Simulation summary

vdW-DF-cx predicts that the (11-20) rhombohedral scandium(III) telluride surface in R-3, rhombohedral (thickness t = 10.6 Å) has an E_vac − E_VBM of 5.43 eV. r²SCAN gives the (010) monoclinic NaSnF2Cl surface in P21/m, monoclinic (thickness t = 9.9 Å) an E_vac − E_VBM of 5.92 eV. r2SCAN+D3(BJ) predicts that a sheet of InSbSeTe2 in R-3m (2 layers) has an E_vac − E_VBM of 4.90 eV. GGA-PBEsol gives the (110) monoclinic LaYCrN4 surface in P21/m, monoclinic (thickness t = 7.6 Å) an E_vac − E_VBM of 3.91 eV. r2SCAN+D4 predicts that the (010) monoclinic LiCaGaN2 surface in P21/c, monoclinic (thickness t = 6.9 Å) has an E_vac − E_VBM of 4.04 eV. HSE03 predicts that a film, in (11-20) orientation, of LiSn3BiTe5 (≈9-Å-thick layer with the outermost Sn substituted by Pb, indices in the ordered crystal's lattice basis) has an E_vac − E_VBM of 4.49 eV. TM gives a film, in (100) orientation, of K2NaNbSe4 (≈12-Å-thick layer with the outermost Se substituted by Te, indices in the ordered crystal's lattice basis) an E_vac − E_VBM of 5.65 eV. GGA-PBEsol predicts that the point defect I_Br in a sheet of C3NH5Br (site fraction 1/4) (remark: doubtful) has an E_vac − E_VBM of 6.55 eV. HSE06@PBE predicts that the (10-10) hexagonal YAuO2 surface in P63/mmc, hexagonal (thickness t = 12.2 Å) has an E_vac − E_VBM of 5.98 eV. r2SCAN+D3(BJ) gives the (100) surface of Ag2Ga2SSe3 in C2 (16.3 Å film) an E_vac − E_VBM of 6.35 eV. r²SCAN gives the (100) orthorhombic cadmium metastannate surface (thickness t = 11.2 Å) an E_vac − E_VBM of 6.65 eV. HISS predicts that the (001) surface of Cu2HfSSe2 in C2/m (6.6 Å film) has an E_vac − E_VBM of 5.17 eV. HSE predicts that the (100) monoclinic KGdPdO3 surface in C2/m, monoclinic (thickness t = 18.8 Å) has an E_vac − E_VBM of 4.23 eV. r²SCAN predicts that the (11-20) rhombohedral GaAl3BAs5 surface in R3m, rhombohedral (thickness t = 7.8 Å) has an E_vac − E_VBM of 5.38 eV. GGA-PBEsol gives Te substituting for Se in a sheet of Mg2SeI2 (1 in 9) an E_vac − E_VBM of 6.09 eV. r²SCAN gives the (10-11) rhombohedral HfAuN surface in R-3m, rhombohedral (thickness t = 12.1 Å) (remark: doubtful: the cells may differ in a second way, such as a distortion that only some of them made, so their differences needn't come from the stated change) an E_vac − E_VBM of 4.86 eV. HSE gives the point defect As_S (site 3 of 3) in a sheet of indium sulfide (site fraction 1/12) (remark: doubtful) an E_vac − E_VBM of 6.58 eV. optPBE-vdW gives a two-dimensional structure of HfTiSSe3 an E_vac − E_VBM of 5.61 eV. HSE gives the (001) orthorhombic yttrium nickelate perovskite surface (thickness t = 10.3 Å) an E_vac − E_VBM of 6.39 eV. BLYP+D3 predicts that the (100) triclinic LiCl2 surface in P-1, triclinic (thickness t = 14.0 Å) has an E_vac − E_VBM of 6.70 eV. HSE predicts that the (111) surface of Tl2PtCl6 in Fm-3m (5.6 Å film) has an E_vac − E_VBM of 7.58 eV. HSE gives the (001) monoclinic Ba2MgO3 surface in C2/c, monoclinic (thickness t = 18.7 Å) an E_vac − E_VBM of 4.94 eV. vdW-DF3-opt2 predicts that the (11-20) trigonal ScTlGeCl6 surface in P312, trigonal (thickness t = 13.4 Å) has an E_vac − E_VBM of 6.99 eV. DFT-LDA predicts that the (010) monoclinic Pb2Sn2HgS5 surface in Cm, monoclinic (thickness t = 6.2 Å) has an E_vac − E_VBM of 5.03 eV. HSE06+D3 gives a two-dimensional structure of monoclinic Zr3S2Se3Te in Cm, monoclinic (2L) an E_vac − E_VBM of 5.56 eV. r2SCAN+D3(BJ)-ATM gives a neutral V vacancy in a sheet of MgV2O2F8 (26-atom cell) (remark: doubtful) an E_vac − E_VBM of 9.67 eV. HSE predicts that the (001) monoclinic YBiO4 surface in P2/c, monoclinic (thickness t = 5.4 Å) has an E_vac − E_VBM of 8.29 eV. Experimentally, InAs (F-43m) has an ionisation energy of 5.31 eV (photothreshold). GGA-PBEsol gives the (001) tetragonal indium arsenide surface in P42/mnm, tetragonal (thickness t = 4.3 Å) an E_vac − E_VBM of 5.38 eV. r2SCAN+D3(BJ)-ATM gives a sheet of RhTeBr in C2/m (1 layer) an E_vac − E_VBM of 5.66 eV. r2SCAN+D4 predicts that a sheet of InGaS2 in P63mc (2 layers) (remark: doubtful) has an E_vac − E_VBM of 6.62 eV. GGA-PBEsol gives the (11-20) hexagonal KLuO2 surface in P63/mmc, hexagonal (thickness t = 6.7 Å) an E_vac − E_VBM of 3.14 eV. optB86b-vdW predicts that a two-dimensional structure of orthorhombic WSeTe in Pmmn, orthorhombic (1-layer-thick film) has an E_vac − E_VBM of 5.03 eV.